Calculated properties

crystal & space group & method & remark & mixing enthalpy with respect to P63/mmc TiAg3 and P63/mmc TiAl3 [meV per atom] \\
\hline
orthorhombic TiAlAg2 & Cmcm & GGA-PBEsol & doubtful: the cell and its end members may not have kept one structure & -63.65 \\